We ran r2SCAN+U shifted to the HSE06 gap on CoNiY2O6 (space group R-3, #148) and found that its refractive index for 589 nm light polarised normal to the c axis is 3.87 and its refractive index n in the crystallographic c direction at λ = 589 nm is 3.81.
Experiment gives Al2O3 (sapphire, R-3c) a refractive index of 1.76 (single crystal, at 1000 nm, in the basal plane) and a refractive index of 1.77 (single crystal, at 500 nm, along c). When post-perovskite alumina is calculated with r2SCAN shifted to the HSE06 gap, the real part of the refractive index for E ∥ a at 589 nm is 1.80, the n (E ∥ b, λ = 589 nm) is 1.77 and the refractive index n in the crystallographic c direction at λ = 589 nm is 1.78.
We ran r2SCAN+rVV10 shifted to the HSE06 gap on EuBr2·6H2O (space group P321, #150) and found that its refractive index for 589 nm light polarised normal to the c axis is 1.62 and its refractive index n in the crystallographic c direction at λ = 589 nm is 1.57.
When NaAlAsH (space group P63mc) is calculated with r2SCAN shifted to the HSE06 gap, the refractive index for 589 nm light polarised normal to the c axis is 2.73 and the refractive index n in the crystallographic c direction at λ = 589 nm is 2.35.